Task: estimate the LDA result for a (1 1 0) slab of In2 Ni1 Pd1 (Fm-3m, No. 225) (4.5 Å film).
Answer: electronic DOS in a window of about ±0.2 eV centered on the Fermi energy 0.728 states/eV per atom

Task: estimate the HSE06 result for iridium replacing ruthenium (IrRu) in Ru1 Zn1 Zr2 (P4/mmm, No. 123) (1 in 8).
Answer: substitution energy E_sub -0.2 eV

Task: estimate the PBEsol result for titanium replacing europium (TiEu) in Bi2 Br1 Eu1 O4 (P4/mmm, No. 123) (1 in 4).
Answer: substitution energy E_sub 0.5 eV

Q: What does r2SCAN give for germanium replacing boron (GeB) in B1 C1 Na1 (P-6m2, No. 187) (1 in 12)?
A: The unit cell dimension a is 2.855 Å, the c lattice constant is 4.209 Å, the average nearest-neighbor distance at the 3-coordinate dopant site is 1.876 Å and the relative change in mean atomic volume is 4.599 %.